First-principles data

| compound | space group | theory | bulk modulus [GPa] |
|---|---|---|---|
| In1 N2 Sc1 | C2/m | PET-OMat-S (machine-learned potential) | 178 |